Computed values

* Ni at the Σ3 (112)[11̄0] symmetric tilt grain boundary of bcc Mo, optimal segregation site, A = 0.73 nm² per solute atom: DFT (r2SCAN) shortest Ni-Mo distance from the solute 2.65 Å, Bader charge of the Ni solute -0.51 e, Voronoi volume of the Ni solute 15.4 Å³